amorphous InGaZnO4 (cooled at 270 K/ps), Ga atom (bonded to 5 O; 3.36 Å from the defect) at interstitial H (charge -1; as H on metal; nearest metals Ga at 1.5 Å, Zn at 2.5 Å, In at 2.6 Å, Zn at 2.9 Å and In at 3.3 Å) by r²SCAN (remark: not checked against measurements; a learned potential made the glass; usually not the lowest form at this charge; without the cell's charged background, about 0.2 eV higher per unit of positive charge; with the core hole its sign may differ) → Ga 1s BE shift (initial state only) vs. mean Ga BE of the defect-free film 0.00 eV, ΔE$_B$(Ga 1s, initial state) with respect to the same site in the defect-free cell 0.10 eV